{"compound": "InVP₂Cl₂", "space_group": "#6", "method": "rev-vdW-DF2", "shortest distance from Cl to its first shell of neighbours [Å]": 2.343, "longest distance from Cl to its first shell of neighbours [Å]": 2.516}
{"compound": "Zn₃As₂S₂Cl₈", "space_group": "#12", "method": "PBEsol", "shortest distance from Cl to its first shell of neighbours [Å]": 2.242, "longest distance from Cl to its first shell of neighbours [Å]": 2.688}
{"compound": "NbCl4", "space_group": "C2/m", "method": "PBE+D3(BJ)", "shortest distance from Cl to its first shell of neighbours [Å]": 2.308, "longest distance from Cl to its first shell of neighbours [Å]": 2.532}
{"compound": "WO2Cl", "space_group": "P4/mmm", "system": "+1.6% biaxial strain in the (001) plane, other dimensions held", "method": "LDA", "remark": "doubtful: the k-mesh, or the interpolation on it, may be too coarse", "shortest distance from Cl to its first shell of neighbours [Å]": 2.384, "longest distance from Cl to its first shell of neighbours [Å]": 2.384}
{"compound": "VBrCl", "space_group": "#8", "method": "PBE+D3(BJ)", "shortest distance from Cl to its first shell of neighbours [Å]": 2.475, "longest distance from Cl to its first shell of neighbours [Å]": 2.480}
{"compound": "Al₂PCl₂Br", "space_group": "#10", "method": "PBE+D3(BJ)", "shortest distance from Cl to its first shell of neighbours [Å]": 2.119, "longest distance from Cl to its first shell of neighbours [Å]": 2.298}
{"compound": "Cs₂SnPbCl₃Br₃", "space_group": "#6", "system": "pressurized to 3 GPa", "method": "PBE", "remark": "doubtful", "shortest distance from Cl to its first shell of neighbours [Å]": 2.729, "longest distance from Cl to its first shell of neighbours [Å]": 2.832}